Computed values

Crystal	Theory	Remark	Gravimetric density [g cm⁻³]	E [GPa]	Mean cation coordination number	Mean bond length [Å]	Formation energy E_f [eV atom⁻¹]
amorphous Sn54Ga22In15Zn9 oxide	r²SCAN+rVV10	a learned potential made the glass	6.398	125	5.50	2.046	-1.80